Computed values

| crystal | space group | case | method | remark | result |
|---|---|---|---|---|---|
| hydroxylated m-HfO₂(1̄11) with 2.3 terminal and 2.3 bridging OH groups per nm² | - | reaction Ni(CO)4 → Ni(CO)3* + CO (neutral ligand's displacement), in-plane supercell area 1.31 nm² | r2SCAN+rVV10 | - | length of the newly formed Ni-O bond in the product 2.14 Å |
| zinc blende cadmium telluride | - | Cd-site P | HSE06 hybrid DFT | a further charge may be stable | highest stable charge state 1 e; minimum stable charge q_min 0.00 e |
| cubic RuAl (ruthenium aluminide) | Pm3̄m, No. 221 | random substitution of aluminum by tungsten, Al-site fraction 12%, overall site fraction 6.1/100, no phonons, direction-averaged | r2SCAN + Kubo-Greenwood on PBEsol geometries | - | electrical resistivity in the T → 0 limit 31.7 micro-ohm cm; residual electrical resistivity normalized by defect concentration 5.2 μΩ cm per % of sites |
| alpha-alumina | - | Al-site Au, charge +1, spin 1/2, about C1 symmetry, nucleus: O with 3 Al at 1.82 to 1.95 Å and 1 Au at 2.10 Å, 2.1 Å from the atom with the most spin | DD-PBE0 on HSE06 geometries | - | isotropic hyperfine interaction with the oxygen-17 nucleus -87.2 MHz; ¹⁷O anisotropic HFCC A_aniso (A∥ = A_iso + 2A_aniso) -37.8 MHz; CQ(¹⁷O) -4.15 MHz; ∫(ρ↑ − ρ↓) dV over the atom's Voronoi cell 0.211 electrons |
| zinc-blende ZnS | F-43m | Ag on Zn's site | r2SCAN meta-GGA | - | nearest-neighbour Ag–S distance, charge state 0 2.44 Å; Δr(Ag) from the lattice site, q = 0 0.01 Å; nearest-neighbour Ag–S distance, charge state -1 2.46 Å; Δr(Ag) from the lattice site, q = -1 0.07 Å |
| bare MgO(100) surface | - | surface Mg atom (bonded to 5 O, and to O of the adsorbate; level with the adsorbate-free surface's top heavy atom; one of 2 alike) beside intact adsorbed CoCp(CO)2, coverage 0.71 × 10¹⁴ cm⁻² | r2SCAN ΔSCF on r2SCAN+rVV10 geometries | its lab check passed, but had no case like this | Mg 2p3/2 BE shift from the substrate signal 0.62 eV; initial-state Mg 2p3/2 chemical shift referenced to the substrate signal 0.46 eV; Mg 2p3/2 final-state shift vs. the substrate line 0.16 eV |
| one Br atom on free-standing monolayer h-BN, single B vacancy with 3 rim atoms replaced by O | - | at the landing position | HSE06-D3(BJ) on r2SCAN+rVV10 geometries | - | net spin magnetisation 1 μB; calculated band gap at Γ for a periodic sheet of 71 atoms 1.84 eV |
| RuSi | Pm-3m | Li migration by the interstitial mechanism | r2SCAN meta-GGA | not checked against measurements | barrier to long-range 3D migration 0.44 eV; transition-state solution energy of Li, highest saddle, vs. elemental bulk Li 5.57 eV; relative energy of the true interstitial configuration, referenced to the most stable configuration with the atom on a host site 0.31 eV; activation energy for migration as a true interstitial, with no stop on a host atom's site 0.25 eV |
| the reaction chd* → cyclo[CH2CHCHCHCHCH]* + H* on Mo(110) precovered with 2.3 (Cp) per nm² | - | 1.75 nm² cell, chd: 1,3-cyclohexadiene | optB88-vdW//rev-vdW-DF2 | the same calculation in rev-vdW-DF2 missed its lab check on clean surfaces' barriers; the clean surface's cell may differ in width | coverage-induced shift of the transition-state energy from its clean-surface value, both relative to the gas phase 0.32 eV |
| a-InGaO (In:Ga = 1:1) | - | In atom (bonded to 5 O; to 6 O without the defect; 2.31 Å from the defect) at an O vacancy holding one H (charge +1; as H on metal; the missing O was bonded to 1 In and 2 Ga; nearest metals Ga at 1.9 Å, In at 2.3 Å, Ga at 2.8 Å, In at 3.5 Å and In at 3.6 Å) | LAK on r2SCAN geometries | such values missed their lab check, which had only other elements; a learned potential made the glass | ¹¹⁵In NQCC (C_Q) 353 MHz |
| sublimation 1/2 Mg2(C10H18N2P)4(s) → MgC20H36N4P2(g) (C10H18N2P has SMILES CC(C)(C)c1n[n-]c(C(C)(C)C)p1) | - | molecular solid with P21/c symmetry, 2-formula-unit primitive cell, idealized ordered version of a disordered crystal | PBE0-D4//rev-vdW-DF2 | the same calculation in rev-vdW-DF2 missed its lab check on differences between like compounds | sublimation energy at 0 K without ZPE 210.8 kJ mol⁻¹; heat of sublimation at 298 K (approximated as static energy − 2RT) 205.9 kJ mol⁻¹ |
| a shorted capacitor of polar (Pca21) Hf0.5Zr0.5O2 (001) between Ti-ended TiN(111) electrodes | - | 8 cation planes thick, ordered alloy, rock-salt TiN strained to fit the film, abrupt single-domain model, polarization counted from cubic fluorite, with 1/6 O removed for each outermost cation at its top interface | r2SCAN+rVV10 | not checked against measurements; a band edge is near the Fermi level in r2SCAN+rVV10, so carriers may spill into the film; electrons in the film probably pin an interface's barrier; such voltages were far off in lab checks, mostly with the wrong sign | Vbi at D = 0 (top electron barrier minus bottom) -0.01 V |
| adsorbed bismuth cluster of 4 atoms on clean RuO₂(110) | - | no chemical reaction with the support | RPBE | the same calculation in r2SCAN+rVV10 missed its lab check; the slab's magnetism may be an artefact | flat-lying to heaped or upright conversion energy 0.20 eV |
| amorphous Ga-Zn oxide (Ga:Zn = 2:1) | - | Ga atom (bonded to 4 O; 3.79 Å from the defect) at an O vacancy (charge 0; the missing O was bonded to 3 Ga; nearest metals Ga at 1.5 Å, Ga at 1.9 Å, Ga at 2.2 Å, Ga at 3.1 Å and Zn at 3.4 Å) | r2SCAN meta-GGA | such values missed their lab check; a learned potential made the glass; includes a lasting rearrangement of the glass | ⁷¹Ga C_Q 7.4 MHz; quadrupolar asymmetry parameter ηQ 0.42 |
| GaN(101̄0) with 1 ML OH atop surface Ga and 1 ML H atop surface N (one per site) | - | band of the Ga-O stretch of OH bonded to Ga (mixed with the antisymmetric Ga-N stretch of NH bonded to three Ga; 6 modes per cell), 1.0 nm² per periodic cell | rev-vdW-DF2 | - | average length of the bonds undergoing the stretching vibration 1.843 Å |
| amorphous Ga-Zn oxide (Ga:Zn = 1:5) | - | O atom (neighbours Ga at 1.84 Å (which has 4 O), Ga at 1.88 Å (4 O), Ga at 1.97 Å (3 O); 3.52 Å from the defect) at an O vacancy (charge 0; the missing O was bonded to 1 Ga and 3 Zn; nearest metals Ga at 1.6 Å, Zn at 1.7 Å, Zn at 2.6 Å, Zn at 2.8 Å and Ga at 3.2 Å), 1 eV broadening, energy scale calibrated to ZnO's measured peak | r2SCAN with a full core hole | such values missed their lab check; a learned potential made the glass | O K-edge absorption onset at a cross section of 0.25 Mb 532.58 eV; center of gravity of the O K-edge absorption from 528 to 548 eV 538.78 eV; oxygen K-edge absorption peak energy (1st of 3 peaks) 534.4 eV; position of the 2nd of 3 oxygen K-edge absorption peaks 536.9 eV; energy of the 3rd of 3 peaks in the O K-edge XAS spectrum 540.0 eV |
| CoSi | P213 | free-standing 1.1 nm thick (100) film, 20 atomic layers, both faces Co/Si-terminated and cut 0.87 Å above the next Co/Si layer, with 5.2 Cl atoms/nm² adsorbed in an ordered layer on the top face | r2SCAN meta-GGA | not checked against measurements; magnetic here, unlike the bulk, perhaps spuriously | energy of adsorption per chlorine atom from 1/2 Cl₂, negative when bound, neglecting zero-point vibrations -2.00 eV |
| reaction MoF* → Mo* + F* on Si-terminated Mo₃Si(110) precovered with 14.8 Si per nm² | - | slab cell with a surface area of 1.35 nm² | rev-vdW-DF2 | this method missed its lab check on clean surfaces' barriers; the layer has a lower arrangement that the search missed; the barrier may be too high, as the path starts above the reactants' lowest state; the saddle has no imaginary mode on a rigid slab; the surface itself rearranges; a lower path, on which other bonds change too, may exist | coverage-induced shift of the transition-state energy from its clean-surface value, both relative to the gas phase -0.57 eV |
| monoclinic ZrO2 | P21/c | N on O's site next to Sr on Zr's site, charge -1, on the O site with 3 Zr at 2.05 to 2.16 Å, atom: N with 1 O at 1.53 Å, 3 Zr at 2.08 to 2.53 Å and 1 Sr at 2.68 Å, part of the defect | HSE06 ΔSCF on r2SCAN geometries | such values missed their lab check | N 1s core-level shift with respect to N_O in the -1 charge state 2.63 eV |
| γ-polytype InSe (R3m) where As occupies 3.12% of the Se sites, dopant density 5.3 × 10²⁰ cm⁻³ | - | bulk layered, fixed cell of the undoped crystal (r2SCAN+rVV10), periodic neutral dopants, lower-half site (along z) with 3 In nearest neighbors, 3m site, SOC excluded | HSE06 on r2SCAN+rVV10 geometries | not checked against measurements; another form is close in energy, and other methods may prefer it; the mass is rough, as the band is strongly mixed | band velocity at the Fermi surface normalized to the undoped band's (corrected for the dopant array's band folding) 1 |
| diamond cubic Si | Fd-3m | Sn on Si's site next to Te on Si's site, net spin 0 μB at charge +2 and 1 μB at charge +1 | HSE06 hybrid DFT | - | E(2+/+) - E_VBM 0.77 eV; E_CBM - E(2+/+) 0.37 eV |
| wurtzite zinc oxide | - | Zn-site Mo, charge +2, spin 1, about C3v symmetry, nucleus: Zn with 4 O at 1.93 to 2.05 Å, 3.36 Å from the atom with the most spin, mean of 6 alike | DD-PBE0 on HSE06 geometries | - | ⁶⁷Zn electric quadrupole coupling e²qQ/h 20.0 MHz; ∫(ρ↑ − ρ↓) dV over the atom's Voronoi cell 0.002 electrons |
| amorphous In-Ga-Zn-O (In:Ga:Zn = 2:1:2) | - | O atom (of a hydroxyl; neighbours Ga at 1.86 Å (which has 4 O), Zn at 2.00 Å (4 O); H at 0.975 Å; 0.97 Å from the defect) at interstitial H (charge +1; as a hydroxyl; nearest metals Ga at 2.4 Å, Zn at 2.4 Å, Ga at 2.9 Å, Zn at 3.0 Å and In at 3.3 Å) | HSE06 on r2SCAN geometries | such values missed their lab check; a learned potential made the glass | ¹⁷O quadrupolar coupling constant C_Q -6.30 MHz; quadrupolar asymmetry parameter ηQ 0.85 |
| Cu (copper) | Fm3̄m, No. 225 | ordered substitutional alloy with Hf occupying 1/16 of the Cu sites, neutral Cu₁₅Hf cell with Im-3m symmetry, [110] tension, lateral contraction and shears free to relax | r2SCAN meta-GGA | - | bond length d of the most stretched Cu–Cu pair at a tensile strain of 5.5% 2.701 Å; bond length d of the most stretched Cu–Cu pair at a tensile strain of 6% 2.719 Å; bond length d of the most stretched Cu–Cu pair at a tensile strain of 6.8% 2.746 Å; bond length d of the most stretched Cu–Cu pair at a tensile strain of 7.5% 2.772 Å |